First-principles data

a-GeS$_{2}$, reaction S-S + HBr → S-Br + H-S of one molecule with one S-S bond, at a single 2.05 Å bond chosen to give a low transition state, with the attacked S bonded to 1 S and 1 Ge and the departing S bonded to 1 S and 1 Ge at 101° to the bond | rev-vdW-DF2 on r²SCAN+rVV10 geometries (remark: the same calculation in r2SCAN+rVV10 missed its lab check on reaction energies; a learned potential made the glass) | reaction energy relative to the gas-phase molecule and the pristine glass (negative = exothermic) -0.30 eV
ordered Ga$_{0.25}$Al$_{0.75}$P (space group P$\bar{4}$3m), point defect $\mathrm{Ir_{Ga}}$, alloy with an ordered atomic arrangement | hybrid DFT (HSE06) (remark: spin-orbit coupling matters here, and is left out; less sure for a partly filled d or f shell) | charge-state transition level (0/+) referenced to the VBM 0.92 eV | donor ionization energy (0/+) 1.38 eV | acceptor ionization energy (-/0) 1.39 eV | charge-state transition level (-/0) under the CBM 0.92 eV
Cu diffusion along the Σ7 (0001) twist grain boundary in hcp Ru | DFT (r2SCAN) (remark: this method missed its lab check) | Q = E$_{f}$ + E$_{m}$ along [3$\bar{1}$$\bar{2}$0] (E$_{f}$ = 0 if no defect must form) 3.40 eV | Q = E$_{f}$ + E$_{m}$ along [$\bar{1}$5$\bar{4}$0] (E$_{f}$ = 0 if no defect must form) 3.40 eV | minimum activation energy over directions, referenced to bulk diffusion -1.34 eV | activation energy in the easiest direction minus the bulk value, plus the segregation energy -1.92 eV
theta-aluminum oxide (space group C2/m), $\mathrm{H_{i}}$–$\mathrm{N_{O}}$, charge +1, spin 1/2, on the O site with 3 Al at a mean 1.79 Å, about C1 symmetry, nucleus: N with 3 Al at 1.82 to 1.91 Å, part of the defect and with the most spin | PBEsol on HSE06 geometries (remark: this charge is never the stable one) | ¹⁴N Fermi contact hyperfine constant 18.7 MHz | nitrogen-14 anisotropic hyperfine parameter (A∥ − a)/2 36.3 MHz | ¹⁴N NQCC 5.06 MHz | net spin within the atom's Voronoi cell 0.777 electrons
Al(C2H5)Cp adsorbed on Al/Cu-terminated θ-CuAl2(101) | RPBE//rev-vdW-DF2 (remark: the same calculation in rev-vdW-DF2 missed its lab check) | formation energy relative to Al(s), CH$_{4}$(g) and H$_{2}$(g) 8.09 eV
Ni(CH$_{2}$CHCH$_{2}$)$_{2}$ adsorbate on delta-Ni$_{2}$Si(100) indexed with b < a < c, Ni termination, precovered with SiCl at 8.6 nm⁻², simulation cell of 1.05 nm² in the surface plane | rev-vdW-DF2 (remark: this method missed its lab check on clean surfaces; the layer has a lower arrangement that the search missed; the clean surface was searched harder than the layer; it binds differently on the clean surface) | weakening of adsorption relative to the clean surface (positive if weaker) 2.56 eV
amorphous gallium-zinc oxide (1:5 Ga:Zn), Zn atom (bonded to 4 O at 1.91 to 2.16 Å), non-defective cell, melt-quench realization 3 | HSE06 on r²SCAN geometries (remark: such values missed their lab check; a learned potential made the glass) | zinc-67 quadrupolar coupling C_Q 21.6 MHz
the reaction CH3C(C)CH2* → CH3C(C)CH* + H* on Si-terminated Mo5Si3(110) | RPBE//rev-vdW-DF2 (remark: not checked against measurements) | ΔE$_{rxn}$ (species adsorbed separately) 0.17 eV
paratellurite (tellurium dioxide), point defect $\mathrm{Rh_{Te}}$ | DFT (r2SCAN) (remark: this charge state isn't settled) | QTAIM charge of the Rh atom with the defect in the 0 charge state 1.60 e
zincblende Si$_{0.5}$Ge$_{0.5}$ (space group F$\bar{4}$3m), vanadium atom occupying a Si lattice site, an ordered alloy, charge -1, spin 1, about Td symmetry, nucleus: Ge with 4 Si at 2.39 to 2.40 Å, 6.06 Å from the atom with the most spin, mean of 12 alike | DD-PBE0 on HSE06 geometries | net spin within the atom's Voronoi cell -0.003 electrons
Pb monomer on Pt(100) | transition-state theory on PBEsol with r²SCAN+rVV10's prefactor (remark: the same calculation in r2SCAN+rVV10 missed its lab check on barriers) | surface-diffusion hop rate per path, lowest-barrier direction, 25 °C 14 s⁻¹ | surface-diffusion hop rate per path, lowest-barrier direction, 100 °C 2300 s⁻¹ | surface-diffusion hop rate per path, lowest-barrier direction, 250 °C 760000 s⁻¹ | surface-diffusion hop rate per path, lowest-barrier direction, 400 °C 1.9e+07 s⁻¹
rhodium aluminide (space group Pm$\bar{3}$m), Os diffusion by exchange with a vacancy, Os substituting for Al together with an Al vacancy as the initial state, whose lowest-energy solute-vacancy complex places Os on an Rh site | DFT (r2SCAN) | Bader charge on Os at the saddle point -0.13 e | μ(Os) at the transition state 1.60 μB | relaxation volume at the saddle point 5.3 Å3 | minimum Os-Rh distance at the transition state 2.60 Å | minimum Os-Al distance at the transition state 2.84 Å
one H2 molecule on free-standing monolayer 1H-MoS2 with two neighbouring S vacancies in the upper face, dissociated, chemisorbed | r²SCAN+rVV10 (remark: one such state, which may not be the lowest) | total magnetization 2 μB
layered hexagonal (held flat) Zn0.67Mg0.33O with In on 8.33% of the cation sites and compensating vacancies on 4.17% of the cation sites, stress-free, one quasi-random Zn26Mg16In4O48 cell | HSE06 on r²SCAN+rVV10 geometries (remark: this method missed its lab check) | calculated bandgap energy (counting any defect levels) 2.91 eV
H$_{12}$Si$_{108}$ model of a-Si:H with 10% H, reaction Si-H + HBr → Si-Br + H2 of one molecule with one Si-H bond, reacting bond 1.49 Å long, chosen for a low transition-state energy, attacked atom Si bonded to H (1.49 Å) and three Si (2.37, 2.42, 2.48 Å), leaving atom H bonded to 1 Si | rev-vdW-DF2 on r²SCAN+rVV10 geometries (remark: barely checked against measurements; a learned potential made the glass; other bonds change too; some cells of the glass have a lower form; probably about 0.2 eV too low, to judge by coupled cluster on molecules; the highest of 3 saddles; a higher saddle may lie on the way; the gap nearly closes, so one determinant may be unreliable) | ΔE‡ (relative to the separated gas molecule and glass) -0.02 eV
planar-constrained hexagonal h-ZnO doped with Ti on 4.17% of cation sites and charge-balanced by 4.17% cation vacancies, σ = 0, single SQS configuration, Zn$_{44}$Ti$_{2}$O$_{48}$ | r²SCAN+rVV10 | volume/cation 22.38 Å3 | c/a ratio 1.302